First-principles data

An O atom (in C6H20Hf2N3O3; bonded to H and 2 Hf) of the adsorbed product of the step Hf-O-H* + Hf(NMe2)4 → Hf-O-Hf(NMe2)3* + HNMe2 (earlier: HfCl4 binds at O-H and loses Cl as HCl, then H2O replaces the grafted group's Cl with OH, releasing HCl (three times)) on (101)-oriented α-cristobalite SiO₂ with a single-silanol surface concentration of 4.9 × 10¹⁴ cm⁻² (coverage = 0.61/nm2) was studied in PBEsol ΔSCF on r2SCAN+rVV10 geometries (remark: its lab check passed, but had no case like this; the product may have lower forms), where its core-level O 1s binding energy (from the vacuum level of the adsorbate-free surface, calibrated to one measured line) equals 537.74 eV and its core-level O 1s binding-energy shift (relative to the substrate's own line) equals -0.20 eV.